First-principles data

Formula; Symmetry; Case; Theory; Remark; Result
CaPt3Si; #107; (100) face, 8.0 Å thin film; N12; -; electron work function 3.77 eV
In3Ga2Al2As7; #1; neutral Ga monovacancy (site 1 of 2), 28-atom cell, μ_i = μ_i(pure element); PET-MAD-S 1.6 (machine-learned potential); -; ΔE_f 3.81 eV
Ag2Tl2S3Te; #1; -; PET-MAD-S 1.6 (machine-learned potential); -; volume per atom 27.6 A^3/atom
Pt5Pd2Zn; #12; neutral Pt monovacancy (next to 4 Pd, 6 Pt and 2 Zn), 32 atoms per supercell; r2SCAN meta-GGA; -; N(E) within ~0.4 eV of E_F 0.967 states/eV per atom
HfPdCuGa; #216; -; PET-OMAD-S (machine-learned potential); -; volume per atom 15.2 A^3/atom
ZrSnPtSe5S; #8; -; DFT (PBEsol); -; computed band gap 0.56 eV
CaCuSi2; #63; -; r2SCAN meta-GGA; -; volume per atom 18.3 A^3/atom
Cu3BiS4; #31; (010) face, 13.0 Å thin film; BEEF-vdW; doubtful: it includes the strain energy of another functional's geometry; surface energy γ 0.27 J/m^2
InGaTe2; P-3m1; -; HSE06+D3; -; computed lowest direct band-gap energy E_dir 1.024 eV
SrMgNiGa; R3m; Zr substituting for Sr, 1 in 8; r2SCAN meta-GGA; -; ΔE_sub 0.67 eV
orthorhombic Cu2GeSe3; -; Cu-site Bi, substituted fraction x = 1/10; HSE12; doubtful: the average over energy may be far from the value at the Fermi level itself, and can even change the other way; N(E) within ~0.4 eV of E_F 0.013 states/eV per atom
In3Ga3P5As; Pm; Si substituting for Ga (site 1 of 3), 1 in 6; MS-PBEl; doubtful: it includes the strain energy of another functional's geometry; ΔE_sub 1.41 eV